{"compound": "InGaZnO₄ (amorphous, low density, 4.75 g/cm³)", "system": "Zn atom (bonded to 4 O; 3.13 Å from the defect) at an O vacancy holding one H (charge +1; as H on metal; the missing O was bonded to 1 In, 1 Ga and 2 Zn; nearest metals Zn at 1.7 Å, Zn at 1.9 Å, Ga at 2.2 Å, In at 2.5 Å and Zn at 3.1 Å)", "method": "DFT-r2SCAN", "remark": "not checked against measurements; a learned potential made the glass; without the cell's charged background, about 0.2 eV higher per unit of positive charge; with the core hole its sign may differ", "initial-state Zn 1s binding-energy shift (relative to its element's mean in the defect-free film) [eV]": 0.50, "initial-state Zn 1s binding-energy shift (relative to the same atom without the defect) [eV]": -0.10}
{"compound": "amorphous indium zinc oxide with an atomic In:Zn ratio of 1:2", "system": "Zn atom (bonded to 3 O; to 4 O without the defect; 2.00 Å from the defect) at an O vacancy (charge 0; the missing O was bonded to 2 In and 3 Zn; nearest metals Zn at 2.0 Å, In at 2.0 Å, Zn at 2.1 Å, In at 2.2 Å and Zn at 2.5 Å)", "method": "DFT-r2SCAN", "remark": "not checked against measurements; a learned potential made the glass; it may ionize in a larger cell; with the core hole its sign may differ", "initial-state Zn 1s binding-energy shift (relative to its element's mean in the defect-free film) [eV]": 0.59, "initial-state Zn 1s binding-energy shift (relative to the same atom without the defect) [eV]": 0.18}
{"compound": "amorphous gallium zinc oxide with an atomic Ga:Zn ratio of 1:2", "system": "Zn atom (bonded to 4 O; 3.89 Å from the defect) at an O vacancy (charge 0; the missing O was bonded to 2 Ga and 1 Zn; nearest metals Ga at 1.5 Å, Ga at 1.6 Å, Zn at 2.0 Å, Zn at 2.7 Å and Zn at 3.6 Å)", "method": "DFT-r2SCAN", "remark": "not checked against measurements; a learned potential made the glass; with the core hole its sign may differ", "initial-state Zn 1s binding-energy shift (relative to its element's mean in the defect-free film) [eV]": 0.14, "initial-state Zn 1s binding-energy shift (relative to the same atom without the defect) [eV]": -0.04}
{"compound": "amorphous In-Ga-Zn oxide (In:Ga:Zn = 5:1:6)", "system": "Zn atom (bonded to 4 O; 3.00 Å from the defect) at interstitial H (charge -1; as H on metal; nearest metals Zn at 1.7 Å, In at 2.0 Å, In at 2.6 Å, Zn at 3.0 Å and Ga at 3.1 Å)", "method": "DFT-r2SCAN", "remark": "not checked against measurements; a learned potential made the glass; usually not the lowest form at this charge; without the cell's charged background, about 0.2 eV higher per unit of positive charge; with the core hole its sign may differ", "initial-state Zn 1s binding-energy shift (relative to its element's mean in the defect-free film) [eV]": 0.51, "initial-state Zn 1s binding-energy shift (relative to the same atom without the defect) [eV]": 0.21}